According to DFT-r2SCAN, the Yb-Pd-Sn compound YbPdSn (P6̄2m, hexagonal) has an average Bader volume of Yb of 16.1 Å³, an average Bader volume of Pd of 23.6 Å³ and an average Bader volume of Sn of 25.1 Å³.
According to r²SCAN+rVV10, C₅H₉LuN₂O₈ (C222₁, orthorhombic) has a hull distance of 121 meV per atom, a cohesive energy (E_coh) of 4.94 eV atom⁻¹ and a crystallographic density D_x of 2.69 g/cm^3.
According to DFT-r2SCAN, the Sc-Co-Pt compound Sc₅Co₄Pt (P4/mmm, tetragonal) has a density of states at the Fermi energy of 0.35 per eV per atom.
At the DFT-r2SCAN level, Y4SbS3 (Cmmm) shows a minimum Y–S interatomic distance of 2.73 Å and a minimum Y–Sb interatomic distance of 2.98 Å.
According to DFT-r2SCAN, MgGa2HfO6 (R3) has an absolute value of eQV_zz/h at the hafnium nucleus of 1501 MHz and a highest nuclear quadrupole resonance frequency of hafnium of 322 MHz.
According to DFT-r2SCAN, Heusler LuNi2Sn (Fm-3m) has a total DOS at the Fermi energy calculated with SOC of 0.59 per eV per atom.
According to DFT-r2SCAN, the Ca-Au-Zn compound CaAuZn₃ (Cmcm, orthorhombic) has a 5d-projected electron count per Au site in the occupied bands of 9.8, an occupied Au 5d band centre relative to E_F of -4.99 eV, a 3d-projected electron count per Zn site in the occupied bands of 10 and an occupied Zn 3d band centre relative to E_F of -7.54 eV.
According to DFT-r2SCAN, the Zr-Mn-Ni compound Zr₅Mn₄Ni (P4/mmm, tetragonal) has a resistivity–mean free path product along the worst axis of 52.6 ×10⁻¹⁶ Ω m² and a transport spin polarization of -4 %.
According to r²SCAN+rVV10, IrIn3F (Cmmm) has a bare plasma frequency ω_pl of 4.63 eV, a Fermi velocity v_F (rms) of 8.65 ×10⁵ m/s, a λ × ρ_0 of 21.3 ×10⁻¹⁶ Ω m², a lowest free-carrier plasma energy of 4.49 eV, a plasma frequency along the direction where it is highest of 4.82 eV and a figure of merit ρλ along the optimal transport axis of 19.9 ×10⁻¹⁶ Ω m².
According to DFT-r2SCAN, strontium tantalum oxide (Sr₂Ta₅O₉) (P4/mmm, tetragonal) has a mean Bader effective charge Q_B of Sr of 1.65 e, a mean Bader effective charge Q_B of Ta of 1.81 e and a mean Bader effective charge Q_B of O of -1.37 e.
According to r²SCAN+rVV10, C₉H₁₀ClNO₅S (P1̄, triclinic) has a principal component of the electric field gradient at the nitrogen site of -2.48 ×10²¹ V/m², a η_Q(N) of 0.01, an absolute value of eQV_zz/h at the nitrogen nucleus of 1.23 MHz, a highest nuclear quadrupole resonance frequency of nitrogen of 0.924 MHz, a principal component of the electric field gradient at the sulfur site of -20.5 ×10²¹ V/m² and a η_Q(S) of 0.42.
According to r²SCAN + spin-orbit coupling, Mn5Rh6Sb (Immm) has an orbital magnetic moment of antimony with spins along the b axis of 0.003 Bohr magnetons and a m_orb(Sb) for M ∥ c of 0.002 Bohr magnetons.